First-principles data

[HSE06 on r²SCAN geometries] amorphous In-Ga oxide (In:Ga = 2:1), Ga atom (bonded to 5 O; 3.07 Å from the defect) at an O vacancy with one H 2.8 Å away (charge -1; as H on metal; the missing O was bonded to 2 In and 2 Ga; the metals nearest to the vacant site are In at 1.8 Å, Ga at 1.9 Å, In at 2.2 Å, Ga at 2.5 Å and Ga at 3.6 Å) (remark: such values missed their lab check; a learned potential made the glass; metals trap two of the electrons, and in HSE06 such forms are almost never as stable as charge +1; includes a lasting rearrangement of the glass): ⁷¹Ga quadrupolar coupling constant C_Q = -12.7 MHz
[r²SCAN on r²SCAN+rVV10 geometries] hydrogenated amorphous silicon-carbon alloy (a-SiC:H) with 42 at.% H (model composition Si40C44H60), reaction Si-CH3 + HBr → Si-Br + CH4 of one molecule with one Si-CH3 bond, min. found across such bonds (remark: the same calculation in r2SCAN+rVV10 missed its lab check on reaction energies; the glass is a bond-switching model): ΔE_r (free gas + empty glass → reacted glass + free gaseous byproduct, < 0 if favorable) = -1.30 eV
[HSE06] rutile GeO2, copper replacing germanium (CuGe), charge 0, spin 3/2, about Cs symmetry, nucleus: O with 2 Ge at 1.84 to 1.86 Å and 1 Cu at 1.93 Å, 1.93 Å from the atom with the most spin: ¹⁷O isotropic hyperfine coupling constant = -22.4 MHz, anisotropic ¹⁷O hyperfine coupling constant b (A∥ = a + 2b) = -9.09 MHz, electric quadrupole interaction constant eQV_zz/h of O-17 = 8.50 MHz, quadrupolar asymmetry parameter η_Q = 0.28, Voronoi atomic spin population ρ = 0.151 electrons, local s-channel spin population (PAW-sphere projection) = 0.009 electrons
[r²SCAN+rVV10] 2H-MoSe2, scandium replacing molybdenum (ScMo): QTAIM charge of the Sc atom with the defect in the -2 charge state = 1.59 e, QTAIM charge of the Sc atom with the defect in the -3 charge state = 1.58 e
[LAK on r²SCAN geometries] amorphous oxide of In and Zn in the atomic ratio 1:1, In atom (with a share of the trapped electrons; neighbours O at 2.08, 2.11 and 2.28 Å; nearest metal In at 2.82 Å; 3.17 Å from the defect) at interstitial H (charge -1; as a hydroxyl; nearest metals In at 2.6 Å, In at 2.7 Å, In at 3.2 Å, In at 3.2 Å and In at 3.4 Å) (remark: such values missed their lab check, which had only other elements; a learned potential made the glass; it may ionize in a larger cell; metals trap two of the electrons, and in HSE06 such forms are almost never as stable as charge +1): QCC C_Q for In-115 = 365 MHz, η_Q = 0.87
[r²SCAN+rVV10] fluorinated β-Ga2O3 (010) surface with an F coverage of 11.6 nm⁻², ligand transfer F* + Ga(NMe2)3 → NMe2* + GaF(NMe2)2, which hands NMe2 to a top Ga atom (originally bonded to 3 F and 2 O), 1.37 nm² slab cell (remark: the surface is metastable, as it has a lower form): zero-point energy correction to the activation barrier, relative to the adsorbed state = -0.01 eV, zero-point energy correction to the transition-state energy, relative to the separated reactants = 0.00 eV, ZPE correction to the adsorption energy before reaction = 0.01 eV, ZPE correction to the reaction energy (separated reactants → separated products) = -0.01 eV
[r²SCAN+rVV10 with HSE06 band edges] trigonal Te, potassium at an interstitial site (K_i) (remark: a lower state may be missing; this method missed its lab check): highest stable defect charge state = 1 e, lowest thermodynamically stable charge state = 0.00 e
[ωB97X-D3(BJ)] product complex of the gas-phase abstraction Cu(dmap)2 + OH → Cu(CH3N(CH3)CHCH(CH3)O)(dmap) + H2O, singlet; dmap: 1-dimethylamino-2-propoxide: relative entropy at 298 K and 1 bar (vs. separated reactants) = -112.2 J/(mol K), q_Hirshfeld (first reactant fragment) = 0.21 e